reaction Ru(hfac)2(CO)2* → Ru(hfac)2(CO)* + CO* on Ru(0001) precovered with 0.6 hfac per nm², 1.59 nm² cell, hfac: hexafluoroacetylacetonate
functional: r2SCAN+rVV10//rev-vdW-DF2
remark: the same calculation in rev-vdW-DF2 missed its lab check on clean surfaces' barriers
transition-state destabilization relative to the clean surface, both energies referenced to the gas (positive = less stable): -0.04 eV

(100)-oriented germanium (2×1 surface, 1 OH + 1 H on each dimer, all OH on one side of the dimer row), etch step (*Ge)2(*GeH)Ge(OH) + HCl(g) → (*Ge)2(*GeH)GeCl + H2O(g) (HCl replacing OH), at the Ge that starts bonded to O at 1.80, Ge at 2.44, Ge at 2.45 and Ge at 2.52 Å, whose 1.80 Å bond breaks, 1.28 nm² cell
functional: HSE06-D3(BJ)//r2SCAN+rVV10 with a ωB97M-V cluster correction
remark: r2SCAN+rVV10 missed its lab check on barriers; a higher saddle may lie on the way; a proton is already shared or passed in the adsorbed state; the saddle covers only a later part of the step
activation energy from the adsorbed state: 0.18 eV

clean monoclinic ZrO2(-111) surface, C atom (in C2F3O2; bonded to 3 F and C) of reacted CF3COOH (split into C2F3O2 (on Zr) and H (on O)), coverage 0.75 per nm²
functional: HSE06 ΔSCF on r2SCAN+rVV10 geometries
remark: not checked against measurements; other products may be lower
C 1s binding energy shift relative to C bonded to 3 F and C in gas-phase CF3COOH: -1.76 eV

amorphous In-Ga-Zn-O (In:Ga:Zn = 1:2:1), Ga atom (with a share of the trapped electrons; neighbours O at 1.85, 1.92 and 1.97 Å; nearest metal Zn at 2.44 Å; 1.44 Å from the defect) at an O vacancy with one H 2.4 Å away (charge -1; as H on metal; the missing O was bonded to 3 Ga; the metals nearest to the vacant site are Ga at 1.4 Å, Zn at 2.0 Å, Ga at 2.3 Å, Zn at 3.0 Å and Ga at 3.2 Å)
functional: DFT (r2SCAN)
remark: a learned potential made the glass; metals trap two of the electrons, and in HSE06 such forms are almost never as stable as charge +1
n_s(defect) − n_s(no defect) within the same atom's sphere: 0.12

bixbyite Y2O3, Co_i migration, path: the lowest for long-range travel, charge +1
functional: hybrid DFT (HSE06)
remark: the supercell may bias an open shell's anisotropy; not checked against measurements
lowest eigenvalue of the saddle-point elastic dipole tensor relative to the orientation-averaged ground state (positive for lattice expansion): -4.3 eV
intermediate principal value of the saddle-point elastic dipole tensor relative to the orientation-averaged ground state (positive = expansive): 5.7 eV
maximum eigenvalue of the elastic dipole difference P_saddle − ⟨P_gs⟩, with ⟨ ⟩ the average over orientations (positive = expansive): 7.2 eV

HfI4* + SiI3* → HfI3* + SiI4* on the Si-terminated HfSi(210) surface, Miller indices referred to axes b < c < a
functional: harmonic transition-state theory on r2SCAN+rVV10//rev-vdW-DF2
remark: the same calculation in rev-vdW-DF2 missed its lab check on barriers; an adsorbate has partly split; close to its periodic image, so may depend on the cell's size; the barrier may be too low, as DFT didn't follow the whole path; a much lower path may exist
log10 of the forward reaction rate per site in s⁻¹ at unit coverages and 200 °C: -2.1
log10 of the forward reaction rate per site in s⁻¹ at unit coverages and 300 °C: 0.4
log10 of the forward reaction rate per site in s⁻¹ at unit coverages and 400 °C: 2.1

hydroxylated α-cristobalite SiO2(101) (single silanols, 4.9 OH/nm²), band of the O-H stretch of OH bonded to Hf and Si (one mode per cell) at the reacting site after the step O-HfBr3* + H2O → O-HfBr2(OH)* + HBr (earlier: HfBr4 binds at O-H and loses Br as HBr), 1.6 nm² cell
functional: r2SCAN+rVV10
remark: not checked against measurements; the product may have lower forms
IR band intensity per simulation cell (electric field along the surface normal): 8.7 km/mol

bare W(110), surface W atom (bonded to H and 10 W; level with the adsorbate-free surface's top heavy atom) beside intact adsorbed ZrCp(NMe2)3, coverage 0.88 per nm²
functional: r2SCAN on r2SCAN+rVV10 geometries
remark: partly dissociated, with a bond stretched by over 18%
Bader atomic charge q(W) in the electronic ground state: 0.03 e
QTAIM charge of W in the presence of the core hole, including the hole's charge: -0.55 e

hydroxylated monoclinic HfO2(-111), with 2.3 terminal OH and 2.3 bridging OH per nm², reaction O-H* + Mn(EtCp)2 → O-Mn(EtCp)* + EtCpH (first ligand exchange), 1.31 nm² cell
functional: RPBE//r2SCAN+rVV10
remark: r2SCAN+rVV10 missed its lab check on barriers; a lower path may exist; crowded by its periodic images; the gas's spin state is unsure
ΔE‡ measured from the infinitely separated reactants: 1.61 eV

amorphous In-Zn oxide (In:Zn = 1:2), Zn atom (neighbours O at 2.03, 2.06, 2.11 and 2.28 Å; H at 1.65 Å; nearest metal Zn at 2.80 Å; 1.65 Å from the defect) at an O vacancy holding one H (charge -1; as H on metal; the missing O was bonded to 4 Zn; nearest metals Zn at 1.7 Å, Zn at 1.8 Å, Zn at 2.3 Å, Zn at 3.2 Å and Zn at 3.4 Å)
functional: LAK ΔSCF on r2SCAN geometries
remark: not checked against measurements; a learned potential made the glass; it may ionize in a larger cell; metals trap two of the electrons, and in HSE06 such forms are almost never as stable as charge +1; includes a lasting rearrangement of the glass; without the cell's charged background, about 0.2 eV higher per unit of positive charge
Zn 2p core-level binding energy shift relative to the Zn average in the defect-free film: 0.30 eV

bare θ-TaN(0001), ending in Ta, Mo atom (in Cl2Mo; bonded to 2 Cl, and to 3 Ta of the surface) of reacted MoCl5 (split into Cl2Mo (on Ta) and 3 × Cl (on Ta)), coverage 1.12 per nm²
functional: r2SCAN ΔSCF on r2SCAN+rVV10 geometries
remark: not checked against measurements; the surface is metastable, as it has a lower form; other products may be lower; less sure for a transition metal in a compound
vacuum-referenced Mo 3d5/2 binding-energy shift from Mo bonded to 6 C in gas-phase molybdenum hexacarbonyl (using the adsorbate-free surface's work function): -2.44 eV
initial-state part of the Mo 3d5/2 shift (relative to Mo bonded to 6 C in gaseous hexacarbonylmolybdenum, after adding the adsorbate-free surface's work function): 0.52 eV
final-state (screening) part of the Mo 3d5/2 shift (relative to Mo bonded to 6 C in gaseous hexacarbonylmolybdenum, after adding the adsorbate-free surface's work function): -2.96 eV

Co (space group P63/mmc), F trapped at a vacancy, ferromagnetic, vacancies in equilibrium, under 1 bar of F2, if no compound forms
functional: PBEsol on rescaled RPBE geometries
remark: not checked against measurements
base-10 logarithm of the solid solubility of fluorine at 100 °C in atoms per matrix atom: -15.9
base-10 logarithm of the solid solubility of fluorine at 400 °C in atoms per matrix atom: -10.2
base-10 logarithm of the solid solubility of fluorine at 800 °C in atoms per matrix atom: -7.5